DFT results

| crystal | space group | functional | volume [Å³ per atom] |
|---|---|---|---|
| sodium barium strontium silicide Na2Ba5Sr10Si32 | P1 | DFT-r2SCAN | 27 |